{"formula": "cesium palladium fluoride Cs₂PdF₆", "sg": "P3̄m1, no. 164", "xc": "DD-r²SCANH", "computed band gap [eV]": 7.2}
{"formula": "indium gallium aluminum phosphide InGa₃Al₂P₆", "sg": "Pmm2, no. 25", "xc": "GFN1-xTB (tight binding)", "lowest q = 0 optical phonon frequency ν_opt (minus sign if imaginary) [cm^-1]": 57.93}
{"formula": "InAl₂PSb₂", "sg": "P3m1, no. 156", "xc": "r²SCAN+D4", "remark": "doubtful: the gap is so narrow that the bands may be crossed or inverted", "computed E_g^dir [eV]": 0.126}
{"formula": "ZrSi2O6", "sg": "P-31m", "xc": "r2SCAN meta-GGA", "lowest q = 0 optical phonon frequency ν_opt (minus sign if imaginary) [cm^-1]": 207.4, "mean phonon thermal conductivity κ_ph at a temperature of 300 K [W/m·K]": 21.05, "basal-plane (⊥ c) lattice thermal conductivity at T = 300 K [W/m·K]": 22.76, "c-axis lattice thermal conductivity at 300 K [W/m·K]": 17.64, "isotopically pure lattice thermal conductivity κ_pure at 300 K, averaged over x, y and z [W/m·K]": 21.56}
{"formula": "intermetallic MgYAuGa", "sg": "F4̄3m, no. 216", "case": "ε = +2% along [110], all other strain components zero", "xc": "DFT-LDA", "average v_F [10⁵ m/s]": 8.298, "strain-induced change in total energy [meV/atom]": 3.173, "uniaxial stress (tension positive) [GPa]": 2.643}
{"formula": "intermetallic Pt₃Cu", "sg": "I4/mmm, no. 139", "xc": "DFT (PBEsol)", "lowest q = 0 optical phonon frequency ν_opt (minus sign if imaginary) [cm^-1]": 87.13}
{"formula": "copper chromium sulfide Cu₂CrS₄", "sg": "P4̄2m, no. 111", "xc": "rVV10", "modulus of rigidity (Hill average) [GPa]": 15.88, "E_VRH [GPa]": 40.86, "C11 [GPa]": 106.5, "C12 [GPa]": 17.44, "C13 [GPa]": 10.23}
{"formula": "BaPdPbSi2", "sg": "I4mm", "xc": "DFT (PBEsol)", "computed band gap [eV]": 0.0}
{"formula": "SrH2SnO2BrCl", "sg": "Cm", "xc": "r2SCAN meta-GGA", "lowest q = 0 optical phonon frequency ν_opt (minus sign if imaginary) [cm^-1]": 58.36, "mean clamped-ion dielectric constant": 3.620, "n_∞ (orientational average)": 1.903}
{"formula": "ordered Hf₀.₅Ti₀.₅N", "sg": "I4₁/amd, no. 141", "xc": "HSE06 hybrid DFT", "cell volume per atom [Å³/atom]": 11}
{"formula": "CsTaOBrCl₃", "sg": "P1, no. 1", "xc": "DD-r²SCANH", "computed E_g^dir [eV]": 5.229}
{"formula": "Y₂VPO₈", "sg": "I4̄m2, no. 119", "xc": "r2SCAN meta-GGA", "density [g/cc]": 4.234, "nearest-neighbor distance averaged over all atoms [angstrom]": 1.739, "a-axis length [angstrom]": 7.026, "unit-cell parameter c [angstrom]": 6.161, "average nearest-neighbor distance around P (CN = 4) [angstrom]": 1.545, "average nearest-neighbor distance around V (CN = 4) [angstrom]": 1.705}
{"formula": "IrRh₂Te₃S₆", "sg": "C2/m, no. 12", "xc": "DFT (PBEsol)", "density of states N(E) averaged over approximately E_F ± 0.4 eV [states/eV per atom]": 0.322, "modulus of rigidity (Hill average) [GPa]": 12.13, "E_VRH [GPa]": 34.63, "highest Γ-point phonon frequency of the simulation cell [cm^-1]": 381.5, "Poisson's ratio ν_H in the Hill approximation": 0.428, "polycrystalline longitudinal sound velocity [km/s]": 3.852}
{"formula": "magnesium platinum silicide MgPt₂Si₂", "sg": "C2/m, no. 12", "xc": "HSE06 hybrid DFT", "remark": "without LO-TO splitting", "highest phonon wavenumber at q = 0 (without LO–TO splitting) [cm^-1]": 434}
{"formula": "PbSi₂CGe₂", "sg": "P3m1, no. 156", "xc": "HISS", "remark": "without LO-TO splitting", "highest phonon wavenumber at q = 0 (without LO–TO splitting) [cm^-1]": 774}
{"formula": "ordered Hf₀.₅Zr₂Ti₀.₅Sn", "sg": "C2/m, no. 12", "xc": "DFT (PBEsol)", "cell volume per atom [Å³/atom]": 21}